calcium gallate (P2_1/c, No. 14) by DFT-HSE06 -> assured electron density-of-states effective mass (HSE06) 0.38 mₑ, smallest HSE06 direct gap between the first and second conduction bands near the band edge (up to 5 eV) 1.70 eV
Cd3Na2O10Si3 (C2/c, No. 15) by DFT-HSE06 -> assured electron density-of-states effective mass (HSE06) 0.42 mₑ